First-principles data

Ca7MnN6 [Pbcn, orthorhombic] was studied in DFT-r2SCAN, where its c-axis electron effective mass equals 2.9 m₀ and its electron effective mass m_e* along the a direction equals 5.4 m₀.